First-principles data

crystal; symmetry; case; theory; remark; result
C14 TiZn2; P63/mmc; -; PBEsol+DMFT; -; theoretical band gap 0.00 eV
Nb2WSi2; P4/mbm; (1 0 0) slab, 9.8 Å film; HSE06; doubtful: it includes the strain energy of another functional's geometry; surface energy 2.62 J/m²
TiNb2Mo3; P4/mmm; (1 1 0) slab, 4.5 Å film; HSE03; doubtful: it includes the strain energy of another functional's geometry; surface energy 2.67 J/m²
Mn2AgAuCu2Al2; P-4m2; -; r2SCAN; doubtful; "density of states within about 0.4 eV of the Fermi level 0.281 states/eV per atom; spin polarisation near the Fermi level -21.09 %"